Simulation summary

When Zr5NiSb3 (P63/mcm) is calculated with r2SCAN, the heat of formation is -0.8 eV per atom.
When TmHg2Zn (Fm-3m) is calculated with PBEsol, the heat of formation is -0.4 eV per atom.
We ran r2SCAN on YPdZn (Pnma) and found that its density ρ is 7.44 g cm⁻³, its formation energy ΔEcp relative to the most competing phases is -40 meV per atom, its cohesive energy per atom is 4.00 eV per atom and its total DOS at the Fermi energy is 0.47 per eV per atom.
When CaEuSnCl6 (P312) is calculated with r2SCAN+rVV10, the average volume per atom is 29 Å³ per atom.
When CuHgAlCl6 (C2) is calculated with HSE06, the calculated direct gap Eg^dir is 2.94 eV.
When niobium oxytrifluoride (Fmmm) is calculated with the Bethe-Salpeter equation (on r2SCAN's bands), the Bethe-Salpeter binding energy Eb of the first singlet exciton is 1.402 eV, the energy offset ΔE of the lowest optically bright exciton from the lowest singlet state is 0.000 meV, the total oscillator strength f_tot of the first bright exciton is 3.22 per nm³, the oscillator strength of the first bright exciton along its strongest polarization direction is 9.6 per nm³ and the singlet–triplet energy gap ΔEST is 139.7 meV.
When M-type lutetium tantalate (C2/c) is calculated with r2SCAN, the calculated bandgap is 4.6 eV.
When Sc2TcAg2 (P4/mmm) is calculated with r2SCAN, the heat of formation is -0.3 eV per atom.